Computed values

r²SCAN gives Mg2Ga2O5 (#12) a net moment of 0.00 μB/atom.
r2SCAN+rVV10 predicts that ScTaO3S (#12) has an energy of formation of -2.97 eV/atom.
r2SCAN+rVV10 gives Bi2ZrO5 (#14) a volume of 13.7 Å³/atom.
r2SCAN+U predicts that Fe11Mo6O32 (#111) (remark: the magnetic order is undecided) has a largest atomic moment of 3.92 μB and a magnetisation of 0.25 T.
r2SCAN+DMFT at 600 K predicts that Na3Cu4O8 (#12) (double counting: following, bands: r2scan, kelvin: 600) has a magnetic ions' share of the states at the poorer edge of the gap by DMFT, taken as 0 if there is no gap or a wide band sets it of 0.00 %.
GGA-PBEsol gives NiCoSe4 (P21/c) an energy of formation of -0.34 eV/atom.
r²SCAN gives Na2Be2Ni7ScAl12O36 (#1) a calculated band gap of 0.53 eV.
HSE gives Na3AlSiO4(CO3) (#11) an energy of formation of -2.34 eV/atom.
G0W0 from r2SCAN gives CsBaBi (#62) (start: r²SCAN) a least direct gap by G0W0 from r2SCAN of 1.74 eV and an excess of the least direct gap over the band gap by G0W0 from r2SCAN of 0.00 eV.
r²SCAN predicts that K4Ti5(CN2)10 (#12) has a volume of 12.9 Å³/atom.
r²SCAN predicts that AlMo3N5 (#29) has a net moment of 0.00 μB/atom.
r²SCAN gives Mg2WFe (Cmcm) a volume of 17.2 Å³/atom.
r2SCAN+rVV10 predicts that Ni3GaAs3 (#156) has a volume of 15.6 Å³/atom.
r2SCAN+rVV10 predicts that MnSc2HfSe6 (P-3m1) has an energy of formation of -1.60 eV/atom.
r2SCAN+rVV10 gives La2ZnNiS5 (Pnma) a largest atomic moment of 1.20 μB, a magnetisation of 0.00 T and a lead of parallel spins over the best other order of -196 meV per magnetic atom.
r2SCAN+rVV10 gives GdCu3O3 (#13) a density of 6.59 g/cm³, an energy above competing phases of 62 meV/atom and a cohesive energy of 5.24 eV/atom.
r2SCAN+U predicts that MnFe3In3GaO12 (#15) has a shear modulus of 74 GPa and a Young's modulus of 197 GPa.
r²SCAN gives Y4ZrRh6Ge6 (Im-3m) a volume of 18.1 Å³/atom.
r²SCAN predicts that Sc6MnNi (#38) has an energy of formation of -0.13 eV/atom.
HSE predicts that GeO2 (#14) has a net moment of 0.00 μB/atom.
r2SCAN+rVV10 predicts that the (110) LiAlO2 surface (#122) has a surface energy of 1.97 J/m2.
r2SCAN+rVV10 gives MgSc2SiSe6 (#2) a calculated least direct gap of 0.97 eV.
r²SCAN gives NiPd6Se4 (P21) a density of 8.93 g/cm³, an energy above competing phases of 38 meV/atom, a cohesive energy of 3.84 eV/atom and a states at Fermi level of 0.47 per eV per atom.
r2SCAN, Reuss's bound at 300 K gives tetragonal CsN3 a Reuss bulk modulus at 300 K by r2SCAN of 14.3 GPa. Experimentally, it has a bulk modulus of 18 GPa.
r²SCAN gives the (010) Mg2Pd2H surface (#64) a work function of 4.03 eV.
r2SCAN+rVV10 predicts that ZrNb2O5 (#2) has a net moment of 0.00 μB/atom.
r²SCAN predicts that TaGa2Ge2 (#224) has a volume of 20.8 Å³/atom.
r2SCAN+rVV10 gives the (120) NaYAu2As2 surface (#58) a surface energy of 0.88 J/m2.
r2SCAN+rVV10 gives the (100) ZrP2O5F4 surface (#11) a surface energy of 0.13 J/m2.
r²SCAN predicts that La2PdSiO6 (Pmma) has a calculated band gap of 0.00 eV.
r2SCAN+U predicts that FeF3 (P21/m) has a density of 3.39 g/cm³ and an energy above competing phases of 8 meV/atom. In the lab, FeF3 (R-3c) shows a density of 3.52 g/cm³ (293 K).
an optimally tuned hybrid (PBE-based, with a spin-orbit correction) gives CsSrSb (#129) a calculated excess of the least direct gap over the band gap, by the optimally tuned hybrid of 0.03 eV.